First-principles data

## ScHf$_3$S$_6$ (C2/m)
r²SCAN+rVV10, for the best-conducting or the mean polarisation results
remark: above a zero of ε1 at 2.05 eV that is too damped to count
ħω_p of the lowest plasmon (most conductive polarisation or polarisation average): 20.39 eV

## (110)-oriented Sc$_2$Zn$_2$O surface (Fd$\bar{3}$m)
r²SCAN+rVV10 results
work function Φ: 2.78 eV

## BaLaNb2O3N3 (Pmc21), (010) surface
DFT (r2SCAN) results
surface energy per unit area: 1.31 J m-2

## full-Heusler Ru$_2$TaGa
hybrid DFT (HSE06) results
calculated bandgap: 0.33 eV